Calculated properties

According to HSE06 hybrid DFT, the Cu$_{\mathrm{i}}$–Ca$_{\mathrm{Hf}}$ pair in baddeleyite-type HfO$_2$ (charge 0, spin 1/2, about C1 symmetry, nucleus: O with 1 Cu at 1.90 Å, 2 Hf at 2.06 to 2.14 Å and 1 Ca at 2.33 Å, 1.9 Å from the atom with the most spin) has a N$_p$↑ − N$_p$↓ in the atom's PAW sphere of 0.069 electrons.